## trigonal CsRbCl<sub>2</sub> in P-3m1, (10-10)-oriented surface, 4.0-Å-thick slab
DFT (PBEsol) results
surface energy: 0.15 J/m2

## hexagonal PdAu in P-6m2, (11-20)-oriented surface, 5.6-Å-thick slab
DFT (PBEsol) results
remark: doubtful
density of states within about 0.2 eV of the Fermi level: 0.967 states/eV per atom

## ordered In₀.₂₅Ga₀.₂₅Al₀.₅N in P4̄2m, substitutional germanium impurity at the gallium site, under +1% of biaxial strain in the (001) plane, 1 in 4
DFT (PBE) results
remark: doubtful: it includes the strain energy of another functional's geometry
substitution energy: 1.95 eV

## monoclinic Li<sub>2</sub>AgAl<sub>3</sub>O<sub>6</sub> in C2/m
HSE06@PBE results
calculated widest gap near the Fermi level: 4.128 eV
calculated gap between filled and empty levels: 4.128 eV

## C11b molybdenum disilicide, (001)-oriented surface, 15.7-Å-thick slab
DFT (PBE) results
work function: 4.46 eV
experimental value: MoSi2 (I4/mmm): work function = 4.73 eV

## FeB2 in Pnma, (100) surface, 9.6 Å film
r2SCAN meta-GGA results
surface energy: 2.82 J/m2

## rhombohedral Zr<sub>4</sub>C<sub>3</sub>N in R-3m, B substituting for N (B<sub>N</sub>), substitution level 1/4
DFT (PBEsol) results
substitution energy: 3.01 eV

## InAl5N6 in Pm
DFT (PBE) results
volume: 11.5 Å³/atom

## diamond-cubic Ge in Fd-3m, (111) surface, 13.1 Å film, hydrogen-capped
DFT-LDA results
electron affinity: 3.41 eV

## cubic Mo<sub>6</sub>CoIr in Pm-3
DFT-LDA results
density of states within about 0.4 eV of the Fermi level: 1.183 states/eV per atom
spin polarisation near the Fermi level: -6.76 %
largest spin moment on one atom: 1.089 μB

## monoclinic Ge<sub>2</sub>BiSb<sub>3</sub>Te<sub>8</sub> in Pm, free-standing 2D crystal, layer count 1
DFT-LDA results
calculated smallest direct gap: 0.553 eV

## C15 TiCo<sub>2</sub> in Fd-3m, Zr substituting for Ti (Zr<sub>Ti</sub>), doped with 25% zirconium
r2SCAN meta-GGA results
density of states within about 0.4 eV of the Fermi level: 1.295 states/eV per atom